First-principles data

Q: What does DFT (PBEsol) give for a (100) slab of K2NiF4-type Ba2ZrO4 (film thickness 10.4 Å)?
A: The specific surface energy is 0.91 J/m².

Task: estimate the vdW-DF3-opt2 result for a (100) slab of Ta3W2Mo (P2/m) (film thickness 5.6 Å) (remark: doubtful: it includes the strain energy of another functional's geometry).
Answer: specific surface energy 3.43 J/m²

Q: What does MACE-MPA-0 (machine-learned potential) give for a (100) slab of NiTaO4 (I41md) (film thickness 9.8 Å)?
A: The specific surface energy is 0.66 J/m².

Task: estimate the r2SCAN meta-GGA result for a (10-11) slab of SrTiO3 (R-3) (film thickness 13.3 Å).
Answer: specific surface energy 0.82 J/m²

Task: estimate the SOGGA result for a (10-10) slab of SrPtIn (P-62m) (film thickness 19.7 Å) (remark: doubtful: it includes the strain energy of another functional's geometry).
Answer: specific surface energy 0.90 J/m²

Task: estimate the rev-vdW-DF2 result for the (100) surface of Na2CN2 (C2/m) (9.5 Å film) (remark: doubtful: it includes the strain energy of another functional's geometry).
Answer: specific surface energy 0.72 J/m²

Task: estimate the HSE06 hybrid DFT result for a (11-20) slab of WC-type HfS (film thickness 11.7 Å) (remark: doubtful: it includes the strain energy of another functional's geometry).
Answer: specific surface energy 2.09 J/m²

Task: estimate the PET-OMat-S (machine-learned potential) result for a (100) slab of PtCu3 (I4/mmm) (film thickness 9.3 Å).
Answer: specific surface energy 1.72 J/m²

Q: What does MACE-MPA-0 (machine-learned potential) give for a (100) slab of Sr2CoPtO6 (I4/m) (film thickness 7.9 Å)?
A: The specific surface energy is 0.84 J/m².

Task: estimate the r2SCAN meta-GGA result for a (101) slab of Zr5Fe4Rh (P4/mmm) (film thickness 6.2 Å) (remark: doubtful: it includes the strain energy of another functional's geometry).
Answer: specific surface energy 2.17 J/m²

Task: estimate the r2SCAN meta-GGA result for the (110) surface of Hf2MnIn (P4/mmm) (4.4 Å film).
Answer: specific surface energy 1.72 J/m²

Task: estimate the r2SCAN meta-GGA result for a (001) slab of Pb3Sn2Se5 (Immm) (film thickness 10.7 Å).
Answer: specific surface energy 0.45 J/m²